DFT results

Crystal, Case, Method, Remark, IIR per cell (E ⊥ surface) [km/mol]
Q³ α-cristobalite SiO2(101) surface (4.9 SiOH nm⁻²), "band of the Se-H stretch of SeH bonded to Hf (one mode per cell) at the reacting site after the step O-HfCl3* + H2Se → O-HfCl2(SeH)* + HCl (earlier: HfCl4 binds at O-H and loses Cl as HCl), supercell cross-section 1.6 nm²", HSE06-D3(BJ), not checked against measurements; the product may have lower forms, 2.9